Simulation summary

Q: What does HSE06 on r2SCAN geometries give for an O atom (bonded to 2 Ga and 1 Zn; 3.32 Å from the defect) at interstitial H (charge -1; as H on metal; nearest metals Ga at 1.6 Å, Ga at 2.5 Å, Zn at 2.6 Å, Ga at 2.9 Å and Ga at 3.1 Å) in a-GaZnO (Ga:Zn = 2:1) (remark: such values missed their lab check; a learned potential made the glass; usually not the lowest form at this charge)?
A: The ¹⁷O quadrupolar coupling constant C_Q is 5.71 MHz.